PET-MAD-S 1.6 (machine-learned potential) predicts that InNbCGe (R3m) (remark: doubtful: it relaxed to a cell whose proportions differ from the given one's by over 8%) has a frequency of the lowest Γ-point optical mode (negative values denote imaginary frequencies) of 36.32 cm^-1. DFT-PBEsol gives cubic SnTe (-3% equibiaxial strain in (001)) a frequency of the lowest Γ-point optical mode (negative values denote imaginary frequencies) of 40.76 cm^-1. DFT-PBE predicts that Li2NbBiO6 (R-3) (+2.25% equibiaxial strain in (0001)) has a frequency of the lowest Γ-point optical mode (negative values denote imaginary frequencies) of 69.32 cm^-1, a mean electronic dielectric constant ε∞ of 7.189 and a long-wavelength refractive index n∞ averaged over polarisation directions of 2.681. MACE-MPA-0 (machine-learned potential) gives Ta2NbCN2 (Pm) a frequency of the lowest Γ-point optical mode (negative values denote imaginary frequencies) of 81.53 cm^-1. PET-OMat-S+D3(BJ) (machine-learned potential) predicts that Na2MgSe2 (Ibam) has a frequency of the lowest Γ-point optical mode (negative values denote imaginary frequencies) of 42.33 cm^-1. PET-OMat-S (machine-learned potential) gives YAlPAs (R3m) a frequency of the lowest Γ-point optical mode (negative values denote imaginary frequencies) of 40.41 cm^-1. MACE-MPA-0 (machine-learned potential) predicts that a sheet of BiSbTe3 has a frequency of the lowest Γ-point optical mode (negative values denote imaginary frequencies) of 37.77 cm^-1. PET-OMat-S (machine-learned potential) gives AgAu4Al (P-6m2) a frequency of the lowest Γ-point optical mode (negative values denote imaginary frequencies) of -33.96 cm^-1. SevenNet-0 (machine-learned potential) predicts that RuCuAl2 (P4/mmm) has a frequency of the lowest Γ-point optical mode (negative values denote imaginary frequencies) of 97.01 cm^-1. DFT-PBEsol predicts that Pb2ZrTiO6 (Pmm2) (+0.5% biaxial strain in the (001) plane) has a frequency of the lowest Γ-point optical mode (negative values denote imaginary frequencies) of -40.95 cm^-1. DFT-PBEsol gives a free-standing 2D crystal of NiSe (+4% equibiaxial in-plane strain) a frequency of the lowest Γ-point optical mode (negative values denote imaginary frequencies) of 40.75 cm^-1. PET-OMat-S (machine-learned potential) gives WNbSi2 (R-3m) a frequency of the lowest Γ-point optical mode (negative values denote imaginary frequencies) of 75.74 cm^-1. DFT-PBE gives cubic ReO3 (Pm-3m) (-1% uniaxial strain along [001]) a frequency of the lowest Γ-point optical mode (negative values denote imaginary frequencies) of 346.2 cm^-1. SevenNet-l3i5 (machine-learned potential) predicts that NaSc2FeO6 (R-3) has a frequency of the lowest Γ-point optical mode (negative values denote imaginary frequencies) of 86.11 cm^-1. PBE+D3(BJ) gives CaAgAs (P-62m) (ε_biax = +1.6% in the (0001) plane, all other strains zero) a frequency of the lowest Γ-point optical mode (negative values denote imaginary frequencies) of 73.92 cm^-1. DFT (LDA) predicts that rock-salt TiN (Fm-3m) (+1.5% uniaxial strain along [110], other dimensions held) has a frequency of the lowest Γ-point optical mode (negative values denote imaginary frequencies) of 526.5 cm^-1. MACE-MPA-0 (machine-learned potential) gives BiGaO3 (I4/mcm) a frequency of the lowest Γ-point optical mode (negative values denote imaginary frequencies) of -177.5 cm^-1. DFT-PBEsol gives LiAuSe (P63/mmc) a frequency of the lowest Γ-point optical mode (negative values denote imaginary frequencies) of -61.72 cm^-1. MACE-MPA-0+D3(BJ) (machine-learned potential) gives Y2InAl2N5 (R3m) a frequency of the lowest Γ-point optical mode (negative values denote imaginary frequencies) of 68.87 cm^-1. DFT-PBEsol predicts that a free-standing 2D crystal of BN (+3% equibiaxial in-plane strain) has a frequency of the lowest Γ-point optical mode (negative values denote imaginary frequencies) of 807.3 cm^-1. SevenNet-0 (machine-learned potential) predicts that RbAuC2N2 (R-3) has a frequency of the lowest Γ-point optical mode (negative values denote imaginary frequencies) of -45.77 cm^-1. DFT-PBEsol predicts that Ag4OI2 (I4/mmm) has a frequency of the lowest Γ-point optical mode (negative values denote imaginary frequencies) of -40.37 cm^-1. PBE+D3(BJ) gives ordered Mg0.5Zn0.5O (Pmma) a frequency of the lowest Γ-point optical mode (negative values denote imaginary frequencies) of 71.96 cm^-1 and a mean electronic dielectric constant ε∞ of 3.751. DFT (r2SCAN) gives β-BaCu2S2 a frequency of the lowest Γ-point optical mode (negative values denote imaginary frequencies) of 77.60 cm^-1.